LC-ωPBE-D3(BJ)/SMD//B3LYP-D4 gives the aqueous oxidation of the Si-Ge bond of SiH3-GeH3 (a cluster model of SiGe) by H2O2 with NH3 (3 further explicit waters, etchant at 1 mol/L, its parts already together, multistep oxidation) (remark: this method missed its lab check) a Gibbs energy change ΔG for forming the prereaction complex from the separated reactants at 25 °C of 26.2 kJ/mol, a Gibbs free energy of the first transition state (Si-O bond formation) relative to the separated reactants at 25 °C of 60.1 kJ/mol, a free energy ΔG of the reaction intermediate referenced to infinitely separated reactants (adduct, 25 °C) of 59.0 kJ/mol, a ΔG(isolated reactants → TS2) at 25 °C (Ge-O formation, Si-Ge and O-O cleavage and H transfer in TS2) of 102.3 kJ/mol and a relative free energy of the product complex (PC) at 25 °C, with the sum of the isolated reactants set to zero of -391.3 kJ/mol. r²SCAN-D4/SMD//B3LYP-D4 predicts that the aqueous cleavage of the Si-N bond of Si(NH2)(OH)2-NHSiH3 (a cluster model of silicon nitride) by HF with H3PO4 (3 further explicit waters, etchant at 1 mol/L, its parts already together, associative path) (remark: this method missed its lab check) has a Gibbs energy change ΔG for forming the prereaction complex from the separated reactants at 25 °C of -23.9 kJ/mol, a Gibbs free energy of the first transition state (Si-O bond formation) relative to the separated reactants at 25 °C of 2.9 kJ/mol, a Gibbs free energy of the first intermediate (adduct) relative to the separated reactants at 25 °C of -20.3 kJ/mol, a Gibbs free energy of the second transition state (H transfer) relative to the separated reactants at 25 °C of -17.1 kJ/mol, a ΔG of the second intermediate vs. separated reactants (adduct, 25 °C) of -44.4 kJ/mol and a free energy of the third transition state (Si–F bond forming, hydrogen transfer) with respect to the isolated reactants at 25 °C of -7.6 kJ/mol. ωB97M-V/SMD//B3LYP-D4 predicts that the cleavage of the Mo–O bond by aqueous F⁻ in the MoO2(OH)-OMoO2OH cluster model of MoO3 (1 further explicit water, [etchant] = 1 M, path with the metal binding the incoming group first) (remark: this method missed its lab check; includes the metal's uptake of water; the metal may hold too few waters; with so few waters the separated reactants lie too high, so the etchant seems too reactive; forms with a further bridge, which can be much lower, were left out) has a Gibbs energy change ΔG for forming the prereaction complex from the separated reactants at 25 °C of -56.4 kJ/mol, a ΔG‡(TS1) vs. separated reactants (Mo–F formation + H transfer, 25 °C) of -48.2 kJ/mol, a relative free energy of the pre-cleavage intermediate carrying a new non-aqua ligand on the metal (25 °C, sum of isolated reactants set to zero) of -80.4 kJ/mol, a ΔG_TS2 (Mo-O breaking + 2 H transfers, T = 25 °C, relative to the free reactants) of -40.4 kJ/mol and a relative free energy of the product complex (PC) at 25 °C, with the sum of the isolated reactants set to zero of -56.4 kJ/mol. ωB97M-V/C-PCM//B3LYP-D4 predicts that the reaction of the F⁻ ion with Si(SiH3)3-H (a cluster model of Si) in water that breaks the Si-H bond (1 additional explicit water molecule(s), etchant 1 mol/L, associative pathway) (remark: this method missed its lab check; with so few waters the separated reactants lie too high, so the etchant seems too reactive) has a Gibbs energy change ΔG for forming the prereaction complex from the separated reactants at 25 °C of 18.1 kJ/mol, a Gibbs free energy of the first transition state (Si-F bond formation) relative to the separated reactants at 25 °C of 23.5 kJ/mol, a free energy ΔG of the reaction intermediate referenced to infinitely separated reactants (adduct, 25 °C) of 11.4 kJ/mol, a Gibbs free energy of TS2 (Si–H bond cleavage with H transfer) relative to the separated reactants at 25 °C of 91.3 kJ/mol and a relative free energy of the product complex (PC) at 25 °C, with the sum of the isolated reactants set to zero of -47.3 kJ/mol. DLPNO-CCSD(T)/CBS//B3LYP-D4 plus ωB97M-V/SMD solvation gives F⁻-induced Si–O bond scission in Si(CH3)(OH)2–OSiH3 (low-k SiCOH cluster model) in aqueous solution (1 additional explicit water molecule(s), etchant 1 mol/L, associative pathway) (remark: this method missed its lab check; with so few waters the separated reactants lie too high, so the etchant seems too reactive) a Gibbs energy change ΔG for forming the prereaction complex from the separated reactants at 25 °C of -15.0 kJ/mol, a Gibbs free energy of the first transition state (Si-F bond formation) relative to the separated reactants at 25 °C of 12.3 kJ/mol, a free energy ΔG of the reaction intermediate referenced to infinitely separated reactants (adduct, 25 °C) of 0.1 kJ/mol, a Gibbs energy of the Si–O cleavage transition state (TS2) at 25 °C measured from the reactants at infinite separation of 21.7 kJ/mol and a relative free energy of the product complex (PC) at 25 °C, with the sum of the isolated reactants set to zero of -3.2 kJ/mol. ωB97M-V/SMD//B3LYP-D4 gives the aqueous cleavage of the Si-N bond of Si(NH2)F2-NHSiH3 (a cluster model of silicon nitride) by OH⁻ with N(CH3)4⁺ (3 further explicit waters, etchant at 1 mol/L, its parts already together, associative path) (remark: this method missed its lab check) a Gibbs energy change ΔG for forming the prereaction complex from the separated reactants at 25 °C of 29.5 kJ/mol, a Gibbs free energy of the first intermediate (adduct) relative to the separated reactants at 25 °C of -50.1 kJ/mol, a Gibbs free energy of the second transition state (H transfer) relative to the separated reactants at 25 °C of 11.0 kJ/mol, a ΔG of the second intermediate vs. separated reactants (adduct, 25 °C) of 5.9 kJ/mol and a relative free energy of the product complex (PC) at 25 °C, with the sum of the isolated reactants set to zero of -71.7 kJ/mol. PBE0-D3(BJ)/SMD//B3LYP-D4 gives the Si-C bond-breaking step in wet etching of low-k OSG (modeled by the Si(OSiH3)(OH)2-CH3 cluster) by HF plus H3O⁺ in water (with 3 extra water molecules treated explicitly, 1 mol L⁻¹ preassembled etchant, via an associative pathway) (remark: this method missed its lab check) a Gibbs energy change ΔG for forming the prereaction complex from the separated reactants at 25 °C of 21.0 kJ/mol, a ΔG‡(TS1) vs. separated reactants (Si–F formation + H transfer, 25 °C) of 55.2 kJ/mol, a free energy ΔG of the reaction intermediate referenced to infinitely separated reactants (adduct, 25 °C) of 30.0 kJ/mol, a TS2 free energy relative to the reactants at infinite separation (Si-C breaking, transfer of 2 H, T = 25 °C) of 158.7 kJ/mol and a relative free energy of the product complex (PC) at 25 °C, with the sum of the isolated reactants set to zero of -77.5 kJ/mol. LC-ωPBE-D3(BJ)/SMD//B3LYP-D4 predicts that Si–Si bond rupture in aqueous medium with F⁻ as the etching species (silicon represented by the cluster Si(OH)3–Si(SiH3)3) (3 additional explicit water molecules, 1 M etchant, associative mechanism) (remark: this method missed its lab check) has a Gibbs energy change ΔG for forming the prereaction complex from the separated reactants at 25 °C of 18.7 kJ/mol, a Gibbs free energy of the first transition state (Si-F bond formation) relative to the separated reactants at 25 °C of 51.3 kJ/mol, a Gibbs free energy of the first intermediate (adduct) relative to the separated reactants at 25 °C of 29.3 kJ/mol, a ΔG of the second intermediate vs. separated reactants (bond broken, new group bound to the center, 25 °C) of 18.2 kJ/mol, a G(TS3, H transfer) − G(isolated reactants) at 25 °C of 29.8 kJ/mol and a relative free energy of the product complex (PC) at 25 °C, with the sum of the isolated reactants set to zero of -50.7 kJ/mol. PBE0-D3(BJ)/SMD//B3LYP-D4 predicts that the rupture of the Si–N linkage upon HF2⁻ attack on SiF3–N(SiH3)2 (a molecular model of silicon nitride) in aqueous media (1 additional explicit water molecule(s), etchant 1 mol/L, associative pathway) (remark: this method missed its lab check; with so few waters the separated reactants lie too high, so the etchant seems too reactive) has a Gibbs energy change ΔG for forming the prereaction complex from the separated reactants at 25 °C of 41.5 kJ/mol, a Gibbs free energy of the first intermediate (adduct) relative to the separated reactants at 25 °C of -17.6 kJ/mol, a Gibbs energy at 25 °C of the 2nd TS (Si–O bond formation, 2 hydrogen transfers) minus that of the separated reactants of 33.0 kJ/mol, a ΔG of the second intermediate vs. separated reactants (adduct, 25 °C) of -19.2 kJ/mol, a Gibbs free energy of TS3 (Si-N bond cleavage) relative to the separated reactants at 25 °C of -18.0 kJ/mol and a relative free energy of the product complex (PC) at 25 °C, with the sum of the isolated reactants set to zero of -56.0 kJ/mol. ωB97M-V/SMD//B3LYP-D4 gives Si–F bond cleavage in Si(OH)3-F by OH⁻ in aqueous solution (no added explicit waters, c(etchant) = 1 mol dm⁻³, via an associative pathway) (remark: this method missed its lab check; with so few waters the separated reactants lie too high, so the etchant seems too reactive) a Gibbs energy change ΔG for forming the prereaction complex from the separated reactants at 25 °C of -66.8 kJ/mol, a ΔG‡(TS1) vs. separated reactants (Si–O formation + H transfer, 25 °C) of -10.3 kJ/mol, a free energy ΔG of the reaction intermediate referenced to infinitely separated reactants (adduct, 25 °C) of -73.0 kJ/mol, a Gibbs energy of the Si–F cleavage transition state (TS2) at 25 °C measured from the reactants at infinite separation of -49.9 kJ/mol and a relative free energy of the product complex (PC) at 25 °C, with the sum of the isolated reactants set to zero of -63.8 kJ/mol. ωB97M-V/C-PCM//B3LYP-D4 gives Si-C bond breaking by HF2⁻ in the water-solvated Si(CH3)(OH)2-CH3 cluster model of a low-permittivity organosilicate (3 additional explicit water molecules, 1 M etchant, associative mechanism) (remark: this method missed its lab check) a Gibbs energy change ΔG for forming the prereaction complex from the separated reactants at 25 °C of 15.5 kJ/mol, a Gibbs free energy of the first transition state (Si-F bond formation) relative to the separated reactants at 25 °C of 68.4 kJ/mol, a free energy ΔG of the reaction intermediate referenced to infinitely separated reactants (adduct, 25 °C) of 60.7 kJ/mol, a free energy of the second transition state (Si–C bond breaking and hydrogen transfer) relative to the isolated reactants at 25 °C of 155.3 kJ/mol and a relative free energy of the product complex (PC) at 25 °C, with the sum of the isolated reactants set to zero of -90.7 kJ/mol. LC-ωPBE-D3(BJ)/SMD//B3LYP-D4 predicts that aqueous-phase acid hydrolysis by H3O⁺ of the Si–O linkage in aluminum silicate modeled as the cluster Si(OH)3-OAl(OH)2(H2O) (3 additional explicit water molecules, 1 M etchant, associative mechanism) (remark: this method missed its lab check; includes the metal's uptake of water; the metal may hold too few waters; forms with a further bridge, which can be much lower, were left out) has a Gibbs energy change ΔG for forming the prereaction complex from the separated reactants at 25 °C of -21.7 kJ/mol, a Gibbs free energy of the first intermediate (adduct) relative to the separated reactants at 25 °C of 38.7 kJ/mol, a Gibbs free energy of the second transition state (H transfer) relative to the separated reactants at 25 °C of 45.2 kJ/mol, a ΔG of the second intermediate vs. separated reactants (adduct, 25 °C) of 20.3 kJ/mol and a Gibbs free energy of TS3 (Si-O bond cleavage) relative to the separated reactants at 25 °C of 43.3 kJ/mol. LC-ωPBE-D3(BJ)/SMD//B3LYP-D4 predicts that the aqueous oxidation of the Si-Si bond of SiH3-SiH3 (a cluster model of silicon) by H2O2 with HCl (3 further explicit waters, etchant at 1 mol/L, its parts already together, multistep oxidation) (remark: this method missed its lab check) has a Gibbs energy change ΔG for forming the prereaction complex from the separated reactants at 25 °C of 32.7 kJ/mol, a free energy ΔG of the reaction intermediate referenced to infinitely separated reactants (adduct, 25 °C) of 138.5 kJ/mol and a relative free energy of the product complex (PC) at 25 °C, with the sum of the isolated reactants set to zero of -469.4 kJ/mol. PBE0-D3(BJ)/SMD//B3LYP-D4 predicts that the aqueous cleavage of the Si-H bond of SiH3-H by OH⁻ with N(CH3)4⁺ (3 further explicit waters, etchant at 1 mol/L, its parts already together, associative path) (remark: this method missed its lab check) has a Gibbs energy change ΔG for forming the prereaction complex from the separated reactants at 25 °C of 19.5 kJ/mol, a Gibbs free energy of the first transition state (Si-O bond formation) relative to the separated reactants at 25 °C of 46.7 kJ/mol, a Gibbs free energy of the first intermediate (adduct) relative to the separated reactants at 25 °C of 35.4 kJ/mol, a ΔG of the second intermediate vs. separated reactants (bond broken, new group bound to the center, 25 °C) of 31.3 kJ/mol and a relative free energy of the product complex (PC) at 25 °C, with the sum of the isolated reactants set to zero of -56.2 kJ/mol. LC-ωPBE-D3(BJ)/SMD//B3LYP-D4 gives the aqueous cleavage of the Si-Si bond of SiH3-SiH3 (a cluster model of silicon) by NH2O⁻ (3 further explicit waters, etchant at 1 mol/L, associative path) (remark: this method missed its lab check) a Gibbs energy change ΔG for forming the prereaction complex from the separated reactants at 25 °C of 24.1 kJ/mol, a Gibbs free energy of the first intermediate (adduct) relative to the separated reactants at 25 °C of 13.7 kJ/mol, a ΔG of the second intermediate vs. separated reactants (bond broken, new group bound to the center, 25 °C) of 60.6 kJ/mol, a G(TS3, H transfer) − G(isolated reactants) at 25 °C of 55.0 kJ/mol and a relative free energy of the product complex (PC) at 25 °C, with the sum of the isolated reactants set to zero of -66.4 kJ/mol. LC-ωPBE-D3(BJ)/SMD//B3LYP-D4 gives WO2(OH)–OWO2OH + H2O (aqueous W–O cleavage, WO3 cluster model) (1 further explicit water, in pure water, hydrolysis) (remark: this method missed its lab check; includes the metal's uptake of water; the metal may hold too few waters; forms with a further bridge, which can be much lower, were left out) a Gibbs energy change ΔG for forming the prereaction complex from the separated reactants at 25 °C of -19.2 kJ/mol, a relative Gibbs free energy of the W–O cleavage TS at 25 °C (separated reactants = 0) of 17.7 kJ/mol and a relative free energy of the product complex (PC) at 25 °C, with the sum of the isolated reactants set to zero of 11.6 kJ/mol. PBE0-D3(BJ)/SMD//B3LYP-D4 gives aqueous-phase silicon–nitrogen bond scission by two HF in silicon nitride modeled as the Si(NH2)2(OH)-NH2 cluster (with 3 extra water molecules treated explicitly, 1 mol L⁻¹ preassembled etchant, via an associative pathway) (remark: this method missed its lab check) a Gibbs energy change ΔG for forming the prereaction complex from the separated reactants at 25 °C of -21.1 kJ/mol, a Gibbs free energy of the first transition state (Si-F bond formation) relative to the separated reactants at 25 °C of -0.1 kJ/mol, a Gibbs free energy of the first intermediate (adduct) relative to the separated reactants at 25 °C of -52.6 kJ/mol, a Gibbs free energy of the second transition state (H transfer) relative to the separated reactants at 25 °C of -46.2 kJ/mol, a ΔG of the second intermediate vs. separated reactants (adduct, 25 °C) of -92.8 kJ/mol and a Gibbs free energy of TS3 (Si-N bond cleavage) relative to the separated reactants at 25 °C of -46.3 kJ/mol. LC-ωPBE-D3(BJ)/SMD//B3LYP-D4 predicts that the cleavage of the Si–Sn bond by aqueous F⁻ in the SiH2(OH)-SnH3 cluster model of SiGeSn (3 additional explicit water molecules, 1 M etchant, associative mechanism) (remark: this method missed its lab check) has a Gibbs energy change ΔG for forming the prereaction complex from the separated reactants at 25 °C of 24.9 kJ/mol, a Gibbs free energy of the first intermediate (adduct) relative to the separated reactants at 25 °C of 36.4 kJ/mol, a ΔG of the second intermediate vs. separated reactants (bond broken, new group bound to the center, 25 °C) of 16.5 kJ/mol, a G(TS3, H transfer) − G(isolated reactants) at 25 °C of 35.0 kJ/mol and a relative free energy of the product complex (PC) at 25 °C, with the sum of the isolated reactants set to zero of -37.3 kJ/mol. r²SCAN-D4/SMD//B3LYP-D4 gives HF-mediated Ga–N bond scission in the GaN model cluster Ga(NH2)2(NH3)-NHGa(NH2)2(NH3) in water (with 3 extra explicit water molecules and 1 M etchant, route where the new group first attaches to the metal) (remark: this method missed its lab check; includes the metal's uptake of water; the metal may hold too few waters; forms with a further bridge, which can be much lower, were left out) a Gibbs energy change ΔG for forming the prereaction complex from the separated reactants at 25 °C of -180.8 kJ/mol, a Gibbs free energy of the first transition state (Ga-F bond formation) relative to the separated reactants at 25 °C of -137.3 kJ/mol, a relative free energy of the pre-cleavage intermediate carrying a new non-aqua ligand on the metal (25 °C, sum of isolated reactants set to zero) of -158.7 kJ/mol, a Gibbs energy of the Ga–N cleavage transition state (TS2) at 25 °C measured from the reactants at infinite separation of -119.5 kJ/mol and a relative free energy of the product complex (PC) at 25 °C, with the sum of the isolated reactants set to zero of -171.4 kJ/mol. r²SCAN-D4/SMD//B3LYP-D4 gives the aqueous cleavage of the Ti-O bond of Ti(OH)2F-OTi(OH)3 (a cluster model of TiO2) by HF2⁻ (3 further explicit waters, etchant at 1 mol/L, a path on which the metal first binds the new group) (remark: this method missed its lab check; includes the metal's uptake of water; the metal may hold too few waters; forms with a further bridge, which can be much lower, were left out) a Gibbs energy change ΔG for forming the prereaction complex from the separated reactants at 25 °C of -17.1 kJ/mol, a Gibbs free energy of the first transition state (Ti-F bond formation) relative to the separated reactants at 25 °C of -8.7 kJ/mol, a G_rel of the 1st intermediate (intact bond, new metal-bound group other than H2O, T = 25 °C, referenced to separated reactants) of -56.8 kJ/mol and a relative free energy of TS2 at 25 °C (Ti-F bond formation, separated reactants taken as zero) of -33.3 kJ/mol. LC-ωPBE-D3(BJ)/SMD//B3LYP-D4 gives the aqueous cleavage of the Ti-O bond of Ti(OH)2F-OTi(OH)3 (a cluster model of TiO2) by HCl (3 further explicit waters, etchant at 1 mol/L, its parts already together, a path on which the metal first binds the new group) (remark: this method missed its lab check; includes the metal's uptake of water; the metal may hold too few waters; forms with a further bridge, which can be much lower, were left out) a Gibbs energy change ΔG for forming the prereaction complex from the separated reactants at 25 °C of -32.3 kJ/mol, a Gibbs free energy of the first transition state (Ti-Cl bond formation) relative to the separated reactants at 25 °C of 8.6 kJ/mol, a relative free energy of the pre-cleavage intermediate carrying a new non-aqua ligand on the metal (25 °C, sum of isolated reactants set to zero) of -28.0 kJ/mol, a Gibbs energy of the Ti–O cleavage transition state (TS2) at 25 °C measured from the reactants at infinite separation of -2.3 kJ/mol and a relative free energy of the product complex (PC) at 25 °C, with the sum of the isolated reactants set to zero of -13.6 kJ/mol. LC-ωPBE-D3(BJ)/SMD//B3LYP-D4 predicts that the aqueous-phase reaction of HF plus H3O⁺ with the germanium silicate model cluster GeF3–OSi(OH)3 that breaks the Ge–O bond (with 3 extra water molecules treated explicitly, 1 mol L⁻¹ preassembled etchant, via an associative pathway) (remark: this method missed its lab check) has a Gibbs energy change ΔG for forming the prereaction complex from the separated reactants at 25 °C of 23.1 kJ/mol, a Gibbs free energy of the first intermediate (adduct) relative to the separated reactants at 25 °C of -13.1 kJ/mol, a relative free energy of TS2 at 25 °C (Ge-O bond formation, separated reactants taken as zero) of 7.7 kJ/mol, a ΔG of the second intermediate vs. separated reactants (adduct, 25 °C) of -17.5 kJ/mol, a G(TS3, H transfer) − G(isolated reactants) at 25 °C of -15.3 kJ/mol and a Gibbs energy ΔG at 25 °C of the third intermediate (an adduct) referenced to infinitely separated reactants of -20.3 kJ/mol. PBE0-D3(BJ)/SMD//B3LYP-D4 predicts that the aqueous Ge–Si oxidation reaction between H2O2 and the GeH2F–SiH3 molecular cluster model of SiGe (explicit solvation by 3 extra waters, 1 molar etchant, oxidation in more than one elementary step) (remark: this method missed its lab check) has a Gibbs energy change ΔG for forming the prereaction complex from the separated reactants at 25 °C of 23.4 kJ/mol, a free energy of the intermediate before bond cleavage with respect to the isolated reactants at 25 °C of 69.1 kJ/mol, a Gibbs energy of the second transition state relative to the separated reactants (Ge-O forms, Ge-Si breaks and O-O breaks, 25 °C) of 100.6 kJ/mol and a relative free energy of the product complex (PC) at 25 °C, with the sum of the isolated reactants set to zero of -406.7 kJ/mol. ωB97M-V/SMD//B3LYP-D4 gives the aqueous cleavage of the Si-N bond of SiCl(OH)2-NHSiH3 (a cluster model of nitride with leftover Cl) by HF2⁻ with NH4⁺ (with 3 extra water molecules treated explicitly, 1 mol L⁻¹ preassembled etchant, via an associative pathway) (remark: this method missed its lab check) a Gibbs energy change ΔG for forming the prereaction complex from the separated reactants at 25 °C of 15.5 kJ/mol, a ΔG‡(TS1) vs. separated reactants (Si–F formation + H transfer, 25 °C) of 38.6 kJ/mol, a Gibbs free energy of the first intermediate (adduct) relative to the separated reactants at 25 °C of 5.4 kJ/mol, a G(TS2, 2 H transfers) − G(separated reactants) at 25 °C of 21.7 kJ/mol, a ΔG of the second intermediate vs. separated reactants (adduct, 25 °C) of -7.2 kJ/mol and a Gibbs free energy of TS3 (Si-N bond cleavage) relative to the separated reactants at 25 °C of 3.4 kJ/mol. PBE0-D3(BJ)/SMD//B3LYP-D4 predicts that OH⁻ attack on a Ge(OGeH3)2(OH)-OGeH3 cluster representing GeO2 with Ge–O bond rupture in aqueous medium (3 additional explicit water molecules, 1 M etchant, associative mechanism) (remark: this method missed its lab check) has a Gibbs energy change ΔG for forming the prereaction complex from the separated reactants at 25 °C of -4.6 kJ/mol, a ΔG‡(TS1) relative to separated reactants (Ge–O formation + 2 H transfers, 25 °C) of 41.0 kJ/mol, a free energy ΔG of the reaction intermediate referenced to infinitely separated reactants (adduct, 25 °C) of 3.4 kJ/mol, a Gibbs energy of the Ge–O cleavage transition state (TS2) at 25 °C measured from the reactants at infinite separation of 32.9 kJ/mol and a relative free energy of the product complex (PC) at 25 °C, with the sum of the isolated reactants set to zero of 2.3 kJ/mol. ωB97M-V/SMD//B3LYP-D4 predicts that HF2⁻ attack on a TaO(OH)2-OTaO(OH)2 cluster representing Ta2O5 with Ta–O bond rupture in aqueous medium (with 4 extra explicit water molecules and 1 M etchant, route where the new group first attaches to the metal) (remark: this method missed its lab check; includes the metal's uptake of water; the metal may hold too few waters; forms with a further bridge, which can be much lower, were left out) has a Gibbs energy change ΔG for forming the prereaction complex from the separated reactants at 25 °C of -96.1 kJ/mol, a Gibbs free energy of the first transition state (Ta-F bond formation) relative to the separated reactants at 25 °C of -62.9 kJ/mol, a G_rel of the 1st intermediate (intact bond, new metal-bound group other than H2O, T = 25 °C, referenced to separated reactants) of -132.8 kJ/mol, a ΔG(IM2) relative to isolated reactants (bond unbroken, new metal-bound group other than H₂O, T = 25 °C) of -161.3 kJ/mol, a Gibbs energy ΔG of transition state 3 (involving 2 hydrogen transfers) at 25 °C referenced to the reactants at infinite separation of -113.2 kJ/mol and a relative Gibbs energy of IM3 (bond unbroken, new non-aqua ligand on the metal center, separated reactants = 0, 25 °C) of -141.4 kJ/mol. LC-ωPBE-D3(BJ)/SMD//B3LYP-D4 predicts that the aqueous oxidation of the Si(OH)F-Si back bond at an edge site of an H-capped Si10 cluster modelling silicon (100), by peracetic acid with HF (microsolvated by 3 additional waters, 1 M etchant with its components preassociated, oxidation via a stepwise route) (remark: this method missed its lab check) has a Gibbs energy change ΔG for forming the prereaction complex from the separated reactants at 25 °C of 14.2 kJ/mol, a Gibbs free energy of the first intermediate (adduct) relative to the separated reactants at 25 °C of 45.1 kJ/mol, a ΔG of the second intermediate vs. separated reactants (adduct, 25 °C) of 33.1 kJ/mol, a Gibbs energy of the third transition state relative to the separated reactants (Si-O forms, Si-Si breaks, O-O breaks and 4 H transfers, 25 °C) of 76.2 kJ/mol and a relative free energy of the product complex (PC) at 25 °C, with the sum of the isolated reactants set to zero of -509.7 kJ/mol. ωB97M-V/C-PCM//B3LYP-D4 gives the Si-O bond cleavage of Si(OH)3-OH by aqueous OH⁻ (no added explicit waters, c(etchant) = 1 mol dm⁻³, via an associative pathway) (remark: this method missed its lab check; with so few waters the separated reactants lie too high, so the etchant seems too reactive) a Gibbs energy change ΔG for forming the prereaction complex from the separated reactants at 25 °C of -70.6 kJ/mol, a Gibbs free energy of the first transition state (Si-O bond formation) relative to the separated reactants at 25 °C of -19.3 kJ/mol, a free energy ΔG of the reaction intermediate referenced to infinitely separated reactants (adduct, 25 °C) of -56.9 kJ/mol, a Gibbs energy of the Si–O cleavage transition state (TS2) at 25 °C measured from the reactants at infinite separation of -20.3 kJ/mol and a relative free energy of the product complex (PC) at 25 °C, with the sum of the isolated reactants set to zero of -71.5 kJ/mol. LC-ωPBE-D3(BJ)/SMD//B3LYP-D4 gives the oxidation of the Si-H bond of Si(OH)3-H by H2O2 in aqueous NH3 (microsolvated by 3 additional waters, 1 M etchant with its components preassociated, oxidation via a stepwise route) (remark: this method missed its lab check) a Gibbs energy change ΔG for forming the prereaction complex from the separated reactants at 25 °C of 13.0 kJ/mol, a Gibbs free energy of the first transition state (Si-O bond formation) relative to the separated reactants at 25 °C of 56.0 kJ/mol, a free energy ΔG of the reaction intermediate referenced to infinitely separated reactants (adduct, 25 °C) of 34.6 kJ/mol, a Gibbs energy at 25 °C of the second activated complex (formation of H–O, scission of Si–H and O–O, transfer of hydrogen) taking the separated reactants as zero of 107.1 kJ/mol and a relative free energy of the product complex (PC) at 25 °C, with the sum of the isolated reactants set to zero of -422.7 kJ/mol. r²SCAN-D4/SMD//B3LYP-D4 predicts that the aqueous cleavage of the Si-O bond of SiF2-O in the ring SiF2O(SiH2O) (a cluster model of strained SiO2) by H3PO4 (3 further explicit waters, etchant at 1 mol/L, associative path) (remark: this method missed its lab check) has a Gibbs energy change ΔG for forming the prereaction complex from the separated reactants at 25 °C of 17.3 kJ/mol, a Gibbs free energy of the first intermediate (adduct) relative to the separated reactants at 25 °C of -17.6 kJ/mol, a G(TS2, 2 H transfers) − G(separated reactants) at 25 °C of -20.8 kJ/mol, a ΔG of the second intermediate vs. separated reactants (adduct, 25 °C) of -38.0 kJ/mol, a free energy of the third transition state (Si–O bond forming, hydrogen transfer) with respect to the isolated reactants at 25 °C of 9.7 kJ/mol and a Gibbs energy ΔG at 25 °C of the third intermediate (an adduct) referenced to infinitely separated reactants of -24.9 kJ/mol. LC-ωPBE-D3(BJ)/SMD//B3LYP-D4 predicts that Si-O bond scission in Si(OSiH3)(CH3)2-OSiH3 (low-k OSG cluster model) by aqueous HF in the presence of H3PO4 (with 3 extra water molecules treated explicitly, 1 mol L⁻¹ preassembled etchant, via an associative pathway) (remark: this method missed its lab check) has a Gibbs energy change ΔG for forming the prereaction complex from the separated reactants at 25 °C of 29.0 kJ/mol, a ΔG‡(TS1) vs. separated reactants (Si–F formation + H transfer, 25 °C) of 83.6 kJ/mol, a free energy ΔG of the reaction intermediate referenced to infinitely separated reactants (adduct, 25 °C) of 81.8 kJ/mol and a relative free energy of the product complex (PC) at 25 °C, with the sum of the isolated reactants set to zero of 14.3 kJ/mol. r²SCAN-D4/SMD//B3LYP-D4 predicts that H3PO4-assisted hydrolysis of the Si–O bond in the SiO2 cluster model Si(OSiH3)2(OH)-OH in aqueous solution (3 additional explicit water molecules, 1 M etchant, associative mechanism) (remark: this method missed its lab check) has a Gibbs energy change ΔG for forming the prereaction complex from the separated reactants at 25 °C of 3.2 kJ/mol, a Gibbs free energy of the first transition state (Si-O bond formation) relative to the separated reactants at 25 °C of 66.2 kJ/mol, a free energy ΔG of the reaction intermediate referenced to infinitely separated reactants (adduct, 25 °C) of 64.1 kJ/mol, a ΔG_TS2 (Si-O breaking + 2 H transfers, T = 25 °C, relative to the free reactants) of 71.2 kJ/mol and a relative free energy of the product complex (PC) at 25 °C, with the sum of the isolated reactants set to zero of 21.4 kJ/mol.